Compound & System & Method & Remark & Result \\
\hline
freestanding (100)-oriented antipolar Pbca ZrO2 thin film with a thickness of 3 cation layers & indexed on a 10.1 × 5.3 × 5.1 Å cell, bare & r²SCAN+rVV10 & this method missed its lab check; it may have no barrier to the lower form; only metastable & interlayer relaxation between cation layers 1 and 2 relative to the bulk (numbered from the surface with the higher vacuum level) -1.9 %; interlayer relaxation between cation layers 2 and 3 relative to the bulk (numbered from the surface with the higher vacuum level) 0.1 % \\
unsupported 7-cation-layer (001) slab cleaved from ferroelectric o-Hf0.5Zr0.5O2 (Pca21) & polar axis c, Hf and Zr in alternate planes, bare, faces named by its polarization as cut & r²SCAN+rVV10 & this method missed its lab check; the film left that phase as it relaxed, and what it became depends on the search & cation interlayer relaxation Δd_1,2 vs. bulk (counted from the P+ surface) 6.9 %; cation interlayer relaxation Δd_2,3 vs. bulk (counted from the P+ surface) 5.3 %; cation interlayer relaxation Δd_3,4 vs. bulk (counted from the P+ surface) 4.6 %; cation interlayer relaxation Δd_4,5 vs. bulk (counted from the P+ surface) 4.4 %; cation interlayer relaxation Δd_5,6 vs. bulk (counted from the P+ surface) 5.0 %; cation interlayer relaxation Δd_6,7 vs. bulk (counted from the P+ surface) 4.5 % \\
unsupported r-HfO2(111) film (R3, 5 cation layers) & indexed on a 5.1 × 5.1 × 5.1 Å cell, with 1 × (OH⁻ added on the positive face and H⁺ added on the negative face) per 44 Å² cell, faces named by its polarization as cut & r²SCAN+rVV10 & not checked against measurements; the film left that phase as it relaxed, and what it became depends on the search & cation interlayer relaxation Δd_1,2 vs. bulk (counted from the P+ surface) -1.5 %; cation interlayer relaxation Δd_2,3 vs. bulk (counted from the P+ surface) -1.9 %; cation interlayer relaxation Δd_3,4 vs. bulk (counted from the P+ surface) -1.6 %; cation interlayer relaxation Δd_4,5 vs. bulk (counted from the P+ surface) -2.0 % \\